DFT results

Zr4B2TeSe in P-6m2 / r²SCAN / volume per atom: 18.5 Å³/atom
Ba2AlNbO6 (barium aluminum niobate) in Fm-3m / r²SCAN / frequency of the lowest Γ-point optical mode (negative values denote imaginary frequencies): 139.5 cm-1 / lattice thermal conductivity (κxx + κyy + κzz)/3 at 300 K: 8.436 W m-1 K-1 / isotropic average of the lattice thermal conductivity tensor at 300 K in the absence of isotopic disorder: 8.470 W m-1 K-1
GdCuMnGe2 in I-4m2 / r²SCAN / volume per atom: 17.6 Å³/atom
MgZnCd2Te4 in Cm / r²SCAN / volume per atom: 33.1 Å³/atom